Calculated properties

DFT-r2SCAN run on N-doped 4H-SiC (P6₃mc, 0.781% of Si sites substituted, 3.8×10²⁰ cm⁻³), ordered neutral k-site dopants, 4 C neighbors, undoped-host lattice (r2SCAN), site sym. m, w/o SOC (remark: not checked against measurements; another form is close in energy, and other methods may prefer it) finished: fraction of the conduction band edge state on nitrogen = 0.9 %, conduction band edge spin splitting (minority minus majority) = 0.011 eV